Computed values

Calculations on S_Si-Sb_Si in Si-I (charge 0, spin 1/2, about C3v symmetry, nucleus: Si with 4 Si at 2.35 to 2.36 Å, 3.86 Å from the atom with the most spin, mean of 3 alike) with r2SCAN on HSE06 geometries (remark: the cell is far too small for this state) yield a site spin magnetisation (Voronoi-cell integration) of 0.011 electrons.
With r2SCAN on HSE06 geometries, we obtain for Os on Si's site in β-Si3N4 in P63/m (charge +2, spin 1, about Cs symmetry, nucleus: Os with 4 N at 1.81 to 1.89 Å, part of the defect and with the most spin) (remark: the ground state is unsure) a site spin magnetisation (Voronoi-cell integration) of 0.987 electrons.
With HSE06, we obtain for Ta on Hf's site next to Y on Hf's site in HfO2 in Pca21 (charge +1, spin 1/2, about C1 symmetry, nucleus: Hf with 7 O at 2.03 to 2.28 Å, 4.53 Å from the atom with the most spin) (remark: the electron may be partly the host's own) a site spin magnetisation (Voronoi-cell integration) of 0.002 electrons, a p contribution to the site's PAW-sphere spin magnetisation of 0.001 electrons and a d-orbital spin population in the atom's PAW sphere of -0.001 electrons.
With HSE06, we obtain for interstitial Mo in 4H-SiC in P63mc (4H polytype, charge +3, spin 3/2, about C3v symmetry, nucleus: Si with 4 C at 1.84 to 1.99 Å and 1 Mo at 2.55 Å, 2.55 Å from the atom with the most spin, mean of 3 alike) (remark: the ground state is unsure) a site spin magnetisation (Voronoi-cell integration) of 0.026 electrons, a s contribution to the site's PAW-sphere spin magnetisation of -0.002 electrons, a p contribution to the site's PAW-sphere spin magnetisation of -0.008 electrons and a d-orbital spin population in the atom's PAW sphere of 0.016 electrons.
With HSE06, we obtain for an Ag_Ga center in β-Ga2O3 in C2/m, no. 12 (charge 0, spin 1, on the Ga site with 6 O at a mean 2.00 Å, about Cs symmetry, nucleus: Ag with 6 O at 2.08 to 2.18 Å, part of the defect and with the most spin) a site spin magnetisation (Voronoi-cell integration) of 0.854 electrons, a s contribution to the site's PAW-sphere spin magnetisation of -0.010 electrons, a p contribution to the site's PAW-sphere spin magnetisation of -0.010 electrons, a d-orbital spin population in the atom's PAW sphere of 0.896 electrons and a f-electron spin density integrated over the atomic PAW sphere of -0.001 electrons.
Calculations on Sn_Ga-V_Ga in zinc-blende GaAs (charge -1, spin 1/2, about C1 symmetry, nucleus: As with 3 Ga at 2.45 to 2.46 Å, with the most spin) with r2SCAN on HSE06 geometries (remark: probably depends on the cell's size; sensitive to the k-mesh) yield a site spin magnetisation (Voronoi-cell integration) of 0.391 electrons.
Calculations on Si_Hf-H_i in zircon-type HfSiO4 (charge 0, spin 1/2, about C1 symmetry, nucleus: Hf with 8 O at 2.07 to 2.27 Å, 6.97 Å from the atom with the most spin) with r2SCAN on HSE06 geometries (remark: this charge is never the stable one) yield a site spin magnetisation (Voronoi-cell integration) of 0.001 electrons.
With HSE06, we obtain for Ga_Si-Zr_Si in low quartz (SiO2) (charge 0, spin 1/2, about C1 symmetry, nucleus: Si with 4 O at 1.60 to 1.62 Å, 3.46 Å from the atom with the most spin) (remark: HSE06, which gave the structure, may spread the hole too far) a site spin magnetisation (Voronoi-cell integration) of 0.000 electrons, a s contribution to the site's PAW-sphere spin magnetisation of -0.001 electrons, a p contribution to the site's PAW-sphere spin magnetisation of -0.001 electrons and a d-orbital spin population in the atom's PAW sphere of 0.002 electrons.
With HSE06, we obtain for N_O-Ta_Zr in monoclinic ZrO2 in P21/c, no. 14 (charge -1, spin 1/2, on the O site with 4 Zr at a mean 2.21 Å, about C1 symmetry, nucleus: Ta with 6 O at 2.06 to 2.26 Å and 1 N at 2.11 Å, part of the defect and with the most spin) a site spin magnetisation (Voronoi-cell integration) of 0.588 electrons, a s contribution to the site's PAW-sphere spin magnetisation of 0.070 electrons, a p contribution to the site's PAW-sphere spin magnetisation of 0.002 electrons, a d-orbital spin population in the atom's PAW sphere of 0.572 electrons and a f-electron spin density integrated over the atomic PAW sphere of 0.001 electrons.
With DD-PBE0 on HSE06 geometries, we obtain for N on O's site next to Si on Al's site in alpha-Al2O3 in R-3c (charge -1, spin 1/2, about C1 symmetry, nucleus: Si with 1 N at 1.68 Å and 2 O at 1.76 to 1.77 Å, part of the defect and with the most spin) (remark: this charge is never the stable one) a site spin magnetisation (Voronoi-cell integration) of 0.536 electrons.
Calculations on interstitial Ti in diamond-cubic Ge in Fd-3m (at the measured lattice, charge +2, spin 1, about C3v symmetry, nucleus: Ge with 4 Ge at 2.43 to 2.52 Å and 1 Ti at 2.61 Å, 2.61 Å from the atom with the most spin) with PBEsol on HSE06 geometries yield a site spin magnetisation (Voronoi-cell integration) of 0.053 electrons.
Calculations on La_Zr-W_Hf in HfZrO4 in Pc, no. 7 (polar orthorhombic phase, Hf and Zr in alternate (001) planes, charge -3, spin 1, about C1 symmetry, nucleus: W with 6 O at 2.07 to 2.29 Å and 1 Zr at 2.85 Å, part of the defect and with the most spin) with PBEsol on HSE06 geometries yield a site spin magnetisation (Voronoi-cell integration) of 1.323 electrons.
Calculations on Hf on Al's site next to O on N's site in wurtzite AlN in P63mc (charge -1, spin 1/2, about Cs symmetry, nucleus: Hf with 1 O at 2.08 Å and 4 N at 2.09 to 2.84 Å, part of the defect and with the most spin) with PBEsol on HSE06 geometries yield a site spin magnetisation (Voronoi-cell integration) of 0.373 electrons.
Calculations on F_i-O_i in zinc-blende SiGe (an ordered alloy, charge 0, spin 1/2, about Cs symmetry, nucleus: Si with 1 O at 1.62 Å, 1 F at 1.69 Å and 2 Ge at 2.37 Å, 2.85 Å from the atom with the most spin) with DD-PBE0 on HSE06 geometries (remark: this charge is never the stable one; sensitive to the k-mesh) yield a site spin magnetisation (Voronoi-cell integration) of 0.073 electrons.
With HSE06, we obtain for N_O-Si_La in hexagonal La2O3 (charge +3, spin 1/2, on the O site with 4 La at a mean 2.39 Å, about C1 symmetry, nucleus: Si with 3 O at 1.63 to 1.64 Å and 1 N at 1.82 Å, part of the defect, 1.82 Å from the atom with the most spin) a site spin magnetisation (Voronoi-cell integration) of 0.006 electrons, a s contribution to the site's PAW-sphere spin magnetisation of -0.003 electrons, a p contribution to the site's PAW-sphere spin magnetisation of -0.004 electrons and a d-orbital spin population in the atom's PAW sphere of 0.004 electrons.
Calculations on an In_Sn center in tetragonal rutile SnO2 (charge +1, spin 1, about C2v symmetry, nucleus: Sn with 6 O at 2.05 to 2.08 Å, 4.79 Å from the atom with the most spin, mean of 4 alike) with r2SCAN on HSE06 geometries yield a site spin magnetisation (Voronoi-cell integration) of 0.000 electrons.
Calculations on B_Si-P_Si in orthorhombic Si2N2O in Cmc21, no. 36 (charge -1, spin 1/2, about C1 symmetry, nucleus: P with 1 O at 1.65 Å and 3 N at 1.68 to 1.74 Å, part of the defect and with the most spin) with DD-PBE0 on HSE06 geometries (remark: this charge is never the stable one) yield a site spin magnetisation (Voronoi-cell integration) of 0.419 electrons.
Calculations on Be_B-Si_B in hexagonal BN (at the measured lattice, charge -1, spin 1/2, about C1 symmetry, nucleus: Si with 3 N at 1.66 to 1.70 Å, part of the defect and with the most spin) with PBEsol on HSE06 geometries (remark: this charge is never the stable one) yield a site spin magnetisation (Voronoi-cell integration) of 0.529 electrons.
Calculations on F on O's site next to N on O's site in anatase TiO2 in I41/amd (charge +1, spin 1/2, about Cs symmetry, nucleus: F with 3 Ti at 2.05 to 2.26 Å, part of the defect, 2.54 Å from the atom with the most spin) with HSE06 (remark: this charge is never the stable one) yield a site spin magnetisation (Voronoi-cell integration) of 0.002 electrons and a p contribution to the site's PAW-sphere spin magnetisation of 0.002 electrons.
Calculations on Si_Ga-V_Ga in zinc-blende GaP (charge 0, spin 1, about Cs symmetry, nucleus: P with 1 Si at 2.23 Å and 2 Ga at 2.38 Å, 3.69 Å from the atom with the most spin) with DD-PBE0 on HSE06 geometries yield a site spin magnetisation (Voronoi-cell integration) of 0.070 electrons.